VPt (space group P4/mmm) by r2SCAN+SOC → E_form -0.6 eV atom⁻¹
Sr2Te3Se3 (space group Cm) by WC → E_form -1.0 eV atom⁻¹
LaPtGe3 (space group P2/m) by r2SCAN+SOC (remark: doubtful: it includes the strain energy of another functional's geometry) → E_form -0.7 eV atom⁻¹
Ta6NbCo6 (space group R-3m) by HSE06 (remark: doubtful: it includes the strain energy of another functional's geometry) → E_form 0.1 eV atom⁻¹
ordered InP0.6As0.4 (space group R-3m) by HSE06 (remark: doubtful: it includes the strain energy of another functional's geometry) → E_form 0.0 eV atom⁻¹
Ba2ScTiO6 (space group Fm-3m) by vdW-DF-cx (remark: doubtful) → E_form -3.4 eV atom⁻¹
Ca2CdO3 (space group Immm) by r2SCAN+D3(BJ) → E_form -2.6 eV atom⁻¹
Ni2SnSb (space group Pmmn) by r²SCAN → E_form -0.3 eV atom⁻¹